Simulation summary

We ran ωB97M-V/SMD//B3LYP-D4 on the first intermediate in the aqueous cleavage of the Si-O bond of Si(OH)-O at a corner of the cube Si8O12, whose other corners bear H (a cluster model of SiO2) by acid hydrolysis with H3O⁺ (3 further explicit waters, etchant at 1 mol/L, associative path; at this point: adduct) and found that its Wiberg bond index (WBI) for the Si-O bond to the departing group is 0.70, its intrinsic atomic orbital partial charge on the central silicon atom is 1.92 e and its partial charge on the leaving oxygen from intrinsic atomic orbital analysis is -1.00 e.